Calculated properties

- Hg4S2SeTe (space group Pmmm): SevenNet-0 (machine-learned potential) formation energy per atom 0.02 eV atom⁻¹
- α-Y: DFT (r2SCAN) (remark: without LO-TO splitting) top zone-centre optical mode 159 cm^-1